When O on N's site next to Si on Al's site in wurtzite AlN (P63mc) (charge 0, Cs symmetry) is calculated with PBEsol at r²SCAN's lattice, the interatomic distance d_O–Al from the defect O, averaged over 3 adjacent Al atoms is 1.801 Å and the interatomic distance d_Si–N from the defect Si, averaged over 3 adjacent N atoms is 1.852 Å.